| Formula | Space group | Method | Polycrystalline shear wave velocity [km/s] | Debye temperature from elastic constants [K] |
|---|---|---|---|---|
| Sc2Ag2HfZrS8 | C2/m | PET-OMat-S (machine-learned potential) | 2.290 | 272.6 |